Calculated properties

According to rev-vdW-DF2//r2SCAN+rVV10, the etch step *Ni + *Br → NiBr(g) (the Ni is an adatom, and takes Br from the terrace) on Ni(111) + 1.2 Br nm⁻² (terrace) (surface unit cell of 0.83 nm²) (remark: not checked against measurements) has a barrier height of 0.17 eV and a reverse barrier from the adsorbed products of 0.24 eV.
According to ωB97M-V//r2SCAN+rVV10, the reaction O-Mn(iPr-amd)* + H2 → O-MnH* + HiPr-amd (co-reactant's ligand exchange; following O-H* + Mn(iPr-amd)2 → O-Mn(iPr-amd)* + HiPr-amd; the grafted Mn is bonded to one O and one OH of the surface; iPr-amd = N,N'-diisopropylacetamidinato) on α-cristobalite SiO2(101) with 4.9 single silanols per nm² (1.63 nm² cell) (remark: r2SCAN+rVV10 missed its lab check on barriers; a lower path may exist) has an E_a from the adsorbed state of 1.20 eV, a relative energy of the transition state (zero = separated reactants) of 1.09 eV, a reverse barrier from the adsorbed products of 1.12 eV and an energetic span δE, max(E_j − E_i) with state j after state i, desorption included of 1.57 eV.
According to rev-vdW-DF2//r2SCAN+rVV10, the reaction O-H* + Cu(dmap)2 → O-Cu(dmap)* + Hdmap (first ligand exchange; dmap = 1-dimethylamino-2-propoxo) on hydroxylated monoclinic HfO2(-111), with 2.3 terminal OH and 2.3 bridging OH per nm² (1.31 nm² cell) (remark: r2SCAN+rVV10 missed its lab check on barriers) has an E_a from the adsorbed state of 0.23 eV, a relative energy of the transition state (zero = separated reactants) of -1.50 eV and a reverse barrier from the adsorbed products of 0.58 eV.
At the r2SCAN+rVV10 level, the etch step NF3(g) → F (on 1 Zn) + NF2 (on 1 S) (NF3 breaking its N-F bond) on sphalerite-type ZnS(110), clean surface (surface unit cell of 1.22 nm²) (remark: not checked against measurements) shows an E_a from the adsorbed state of 0.32 eV, an apparent activation barrier relative to the separated reactants of 0.03 eV, a reverse reaction barrier of 0.35 eV and a max_(i<j) (E_j − E_i) along the reaction path of 0.32 eV.
At the r2SCAN+rVV10 level, the etch step Br2(g) → Br (on a further Ge) + Br (on a further Ge), with the surface's Ge-Ge and Ge-Ge parted, and Ge-H formed (the first reaction of Br2 near the Ge-Ge back bond of (*Ge)GeBr3) on H/Ge(111) at a coverage of one H on every top-layer Ge atom (1.25 nm² supercell) (remark: this method missed its lab check on barriers; a lower path may exist; another bond may react more easily) shows an E_a (from the adsorbed state) of 0.75 eV, a transition state energy E_TS referenced to the free reactants of 0.33 eV, an E_a,rev of 0.61 eV and an effective activation energy E_a,eff (greatest rise from any state to any later state) of 0.75 eV.
According to RPBE//r2SCAN+rVV10, the reaction Si2H6(g) → SiH3* + SiH3* (dissociative adsorption; SiH3 goes to the Al atom and SiH3 to the As atom) at two bonded surface atoms (bare Al and bare As) on clean AlAs(110) (1.36 nm² cell) (remark: r2SCAN+rVV10 missed its lab check on barriers) has an activation energy E_a measured from the adsorbed state of 1.18 eV, a transition state energy E_TS referenced to the non-interacting reactants of 1.28 eV, an E_a,rev of 1.40 eV and an effective activation barrier E_eff (maximum height of any state above any preceding state) of 1.28 eV.
According to RPBE//r2SCAN+rVV10, the reaction O-H* + ZnEt2 → O-ZnEt* + C2H6 (first ligand exchange) on hydroxylated cubic bixbyite Y2O3(111) with 3.1 bridging OH groups per nm² (surface cell area 1.94 nm²) (remark: r2SCAN+rVV10 missed its lab check on barriers) has an E_a from the adsorbed state of 0.63 eV, a relative energy of the transition state (zero = separated reactants) of 0.89 eV, a reverse barrier from the adsorbed products of 1.28 eV and an energetic span δE, max(E_j − E_i) with state j after state i, desorption included of 0.89 eV.
According to r2SCAN+rVV10, the etch step CHF3(g) → CF (on 3 Ta) + F (on 1 Ta) + F (on 3 Ta) + H (on 1 Ta), where that H hasn't left its own atom, but only leans on the surface (CHF3 breaking its C-F bond) on bare θ-TaN(0001), ending in Ta (0.89 nm² cell) (remark: not checked against measurements; a structure isn't fully relaxed; the surface is metastable, as it has a lower form) has an E_a from the adsorbed state of 0.64 eV, a reverse reaction barrier of 5.81 eV and a max_(i<j) (E_j − E_i) along the reaction path of 0.64 eV.